We ran PBE+D3(BJ) on hexagonal INbP (P-6m2, #187) and found that its volume per atom is 21.7 Å³ per atom.
When hexagonal MoS2Se2W (P-6m2, #187) (+0.5% uniaxial strain along [1-100]) is calculated with PET-OMat-S+D3(BJ) (machine-learned potential), the volume per atom is 18.7 Å³ per atom.
When rhombohedral aluminum telluride (R3, #146) is calculated with DFT-PBEsol, the volume per atom is 31.0 Å³ per atom.
We ran MACE-MPA-0 (machine-learned potential) on rhombohedral S4SeZn5 (R3m, #160) and found that its volume per atom is 20.9 Å³ per atom.
When trigonal gallium aluminum phosphide GaAlP2 (P3m1, #156) is calculated with DFT-PBE, the volume per atom is 20.9 Å³ per atom.
When trigonal hafnium zirconium titanium nitride HfZrTiN3 (P3m1, #156) (-1.6% biaxial strain in the (0001) plane) is calculated with DFT-PBEsol, the volume per atom is 10.7 Å³ per atom.
We ran MACE-MPA-0 (machine-learned potential) on rhombohedral MgMnSSe (R3m, #160) (remark: not the ground state) and found that its volume per atom is 19.5 Å³ per atom.
We ran PBE+U on monoclinic iron nickel silver oxide FeNi4Ag3O8 (C2/m, #12) and found that its volume per atom is 10.9 Å³ per atom.
When trigonal AlBN2 (P-3m1, #164) is calculated with DFT (LDA), the volume per atom is 11.8 Å³ per atom.
When NbWSe4 (P-6m2) is calculated with vdW-DF, the volume per atom is 23.8 Å³ per atom.
When Pb2ZrTiO6 (Pmm2) is calculated with DFT-r2SCAN, the volume per atom is 13.8 Å³ per atom.
When orthorhombic chromium molybdenum oxide CrMoO6 (Cmmm, #65) is calculated with PET-MAD-S 1.6 (machine-learned potential), the volume per atom is 13.7 Å³ per atom.